gas-phase reaction AuCl → Au + Cl by a collision-limit estimate on PBE0-D3(BJ) (remark: not checked against measurements) -> upper bound on log10(k∞/s⁻¹) at 200 °C -16.8, upper bound on log10(k∞/s⁻¹) at 300 °C -11.3, upper bound on log10(k∞/s⁻¹) at 400 °C -7.4
β-Si₃N₄(0001) (NH₂: 6.0 nm⁻², NH: 6.0 nm⁻²), band of the wag of NH2 bonded to Hf and Si (the higher in wavenumber of 2 such; one mode per cell) at the reacting site after the step N-H* + Hf(OMe)4 → N-Hf(OMe)3* + MeOH, 1.5 nm² cell by PBEsol (remark: not checked against measurements; the product may have lower forms) -> infrared band strength per cell for out-of-plane polarisation 60 km/mol
wurtzite AlN containing 8.33 at.% lutetium relative to total cations, (0001) film at -3% biaxial strain, one quasi-random Al44Lu4N48 cell by PBEsol (remark: the same calculation in HSE06 missed its lab check) -> computed VBM–CBM gap (counting any defect levels) 3.94 eV
AlN (space group P6₃mc), recoiling N atom, wurtzite structure, bonded to 4 Al, 192-atom cell at 0 K, kicked along [0.45 -1 0.55 0.56], 32° from pointing at a bonded neighbour, on a line that passes 1.0 Å from the Al atom 1.6 Å ahead by r²SCAN molecular dynamics (remark: not checked against measurements; from the kinematics of one head-on collision with a free atom) -> lowest H ion impact energy that can deliver the threshold recoil for any residual damage 86.2 eV, lowest He ion impact energy that can deliver the threshold recoil for any residual damage 31.2 eV, lowest B ion impact energy that can deliver the threshold recoil for any residual damage 22.0 eV, lowest F ion impact energy that can deliver the threshold recoil for any residual damage 22.1 eV, lowest Ar ion impact energy that can deliver the threshold recoil for any residual damage 28.1 eV, lowest As ion impact energy that can deliver the threshold recoil for any residual damage 40.7 eV
clean InAs(110), reaction Sn (adatom) + In (top layer) → Sn (top layer) + In (adatom) (an adatom's exchange into the top layer), 1.57 nm² cell by rev-vdW-DF2//r²SCAN+rVV10 (remark: not checked against measurements) -> reaction energy (negative = exothermic) -0.54 eV
a-InGaZnO₄ (6.9 OH/nm²), surface O atom (bonded to H and Zn, and to Al of the adsorbate; 1.5 Å below the adsorbate-free surface's top heavy atom) beside reacted AlEt3 (split into C4H10Al (on O) and C2H5 (on Ga)), coverage 0.86 per nm² by r²SCAN+rVV10 (remark: one small patch, and a learned potential made the glass; the surface is metastable, as it has a lower form; other products may be lower) -> bond length d(O-H) 0.96 Å, bond length d(O-Zn) 2.10 Å, bond length between surface O and adsorbate Al 1.81 Å
Li₂AuGa (space group F4̄3m), (111) top surface, current along [10-1], single crystal with fully diffuse surfaces by r²SCAN + a Boltzmann size-effect model (remark: not checked against measurements; its bulk resistivity comes from a calculation that missed its lab check) -> square-wire resistivity at 295 K and 5 nm linewidth 26.6 uOhm cm, square-wire resistivity at 295 K and 10 nm linewidth 17.3 uOhm cm, square-wire resistivity at 295 K and 20 nm linewidth 12.7 uOhm cm
the gas-phase reaction ZrCl2(NH2)2 → ZrCl2(NH2) + NH2 by PBE0-D3(BJ) -> Zr-N bond distance to the departing ligand in the reactant complex 2.008 Å, Wiberg-Mayer bond order to the leaving group (total) 1.12, relaxed bond force constant k_relaxed for the bond that dissociates 330 N/m, sum of Bader atomic charges over the leaving ligand in the reactant -0.55 e, electronic dissociation energy with fragments kept at their geometries in the reactant 439 kJ/mol
the aqueous cleavage of the Si-O bond of SiF3-OSi(OH)3 (a cluster model of SiO2) by water (helped by HF), 3 further explicit waters, etchant at 1 mol/L, associative path by ωB97M-V/C-PCM//B3LYP-D4 (remark: this method missed its lab check) -> complexation free energy at 25 °C (reactant complex minus separated reactants) 29.7 kJ/mol, free energy of TS1 (Si–O formation with H transfer) relative to the isolated reactants at 25 °C 36.8 kJ/mol, free-energy difference at 25 °C (first intermediate, an adduct, minus separated reactants) 24.0 kJ/mol, ΔG(IM2) relative to isolated reactants (adduct, T = 25 °C) 28.1 kJ/mol, G(INT3, adduct) − G(separated reactants) at 25 °C 42.5 kJ/mol, ΔG‡ of TS4 (Si–O bond scission) measured from the separated reactants at 25 °C 54.8 kJ/mol
cleavage of bromine from surface-bound SiH₃Br, with SiH₃ and Br both staying adsorbed, on Mo₃Si(110) terminated by silicon by rev-vdW-DF2 (remark: it probably has a faster way to split) -> Si-Br bond length in the transition state (breaking bond) 2.80 Å, ν_imag of the transition state (magnitude, slab frozen) 51 cm⁻¹, q_Bader(ads) at the TS -0.67 e, ΔZPE‡ (forward) -0.02 eV
free-standing (111) slab of nonpolar orthorhombic (Pbcn) ZrO₂ with 5 cation layers, indexed on a 5.0 × 5.6 × 5.2 Å cell, with 2 H2O taken up on each face per 48 Å² cell by r²SCAN on r²SCAN+rVV10 geometries (remark: not checked against measurements) -> parent-crystal ΔE vs. bulk monoclinic (P21/c) 125.9 meV per cation
elementary step CCHCHC(O)CHC* + * → CCHCHCCHC* + O* on Rh(111) by harmonic transition-state theory on RPBE//rev-vdW-DF2 -> decadic logarithm of the forward rate coefficient in s⁻¹ at 200 °C 4.7, decadic logarithm of the forward rate coefficient in s⁻¹ at 300 °C 6.2, decadic logarithm of the forward rate coefficient in s⁻¹ at 400 °C 7.2, log10 of the backward rate constant in site⁻¹ s⁻¹ at 300 °C and unit coverages 3.5
reactant adduct in the vapor-phase protolysis step ScCl₃ + CH₃OH → Sc(CH₃O)Cl₂ + HCl, singlet by ωB97X-D3(BJ) -> interatomic distance R(Sc-Cl) for the bond cleaved during the reaction 2.30 Å, bond order (Mayer) of the Sc–Cl bond broken on going from reactants to products 1.02, interatomic distance R(H-O) for the bond cleaved during the reaction 0.97 Å, bond order (Mayer) of the H–O bond broken on going from reactants to products 0.94, scandium–oxygen distance for the bond that the reaction forms 2.14 Å, scandium-oxygen bond order from Mayer analysis for the bond that the reaction forms 0.34
zinc-blende BP, Cl_P center by HSE06 -> no-phonon line energy for electron trapping by the defect in charge state +2 1.21 eV
a-Al₂O₃ (7.2 OH/nm²), reaction O-H* + Ru(tmm)(CO)3 → O-Ru(CO)3(tmm·H)* (Ru(tmm)(CO)3 = tricarbonyl(trimethylenemethane)ruthenium) at a full inhibitor layer of acetic acid (bound by AcOH + OH* → C2H3O2* + H2O; 5.4 per nm²), 1.11 nm² cell, gas at 10 Pa by transition-state theory on r²SCAN+rVV10 (remark: not checked against measurements; a surface atom is drawn up, over an unknown barrier; from a constrained structure, not a true saddle; one patch of a glass that a learned potential made; the reference layer relaxed to a lower form; the slab has a lower form; with estimated vibrations) -> log10(ν / s⁻¹) of the reaction out of the adsorbed state at 250 °C 12.0, log10 k_fwd (k_fwd in s⁻¹, adsorbed reactant) at 250 °C -25.1
the reaction Mo((CH3)3CN)* + O* → Mo(CH3C(CH2)(CH3)N)* + OH* on Mo(111) by harmonic transition-state theory on optB88-vdW//rev-vdW-DF2 (remark: the same calculation in rev-vdW-DF2 missed its lab check on barriers) -> log10 of the forward rate coefficient in s⁻¹ per surface site at 200 °C, for unit coverages of the reactants 2.0, log10 of the forward rate coefficient in s⁻¹ per surface site at 300 °C, for unit coverages of the reactants 3.9, log10 of the forward rate coefficient in s⁻¹ per surface site at 400 °C, for unit coverages of the reactants 5.2, log10 of the backward rate constant in site⁻¹ s⁻¹ at 300 °C and unit coverages 8.7